Calculated properties

* PbSn4SeTe4 (space group I4/mmm), +1% isotropic strain within the (001) plane: DFT-LDA atomic volume 30.4 Å³ per atom
* ordered W0.25Mo0.75S2 (space group Imm2), -2.25% isotropic strain within the (010) plane: GFN1-xTB (tight binding) (remark: doubtful: it relaxed to a cell whose proportions differ from the given one's by over 8%) strain energy per atom 11.58 meV/atom, mean biaxial stress (tension positive) -4.878 GPa
* ordered Sc0.5Ga0.25Al0.25N (space group Imm2): PET-MAD-S 1.6 (machine-learned potential) enthalpy of formation -1.43 eV/atom
* MgCdZn2O4 (space group P3m1), P3m1 order with 40% unlike pairs: MACE-MPA-0 (machine-learned potential) total energy with respect to the P3m1 configuration with 20% unlike-atom pairs -3.666 meV/atom
* Co2TiAl4 (space group Cm), -1.5% uniaxial deformation along [001]: r2SCAN meta-GGA electronic DOS in a window of about ±0.2 eV centered on the Fermi energy 0.555 states/eV per atom, strain energy per atom 1.454 meV/atom, uniaxial stress (+ tensile, − compressive) -2.292 GPa
* Hf3NbSe8 (space group C2/m): DFT (PBE) (remark: doubtful) electronic DOS in a window of about ±0.4 eV centered on the Fermi energy 0.318 states/eV per atom
* AlN, 2D sheet: HSE06 hybrid DFT VBM depth below vacuum 6.13 eV
* AgLaO2 (space group R-3m): DFT (PBEsol) atomic volume 15.1 Å³ per atom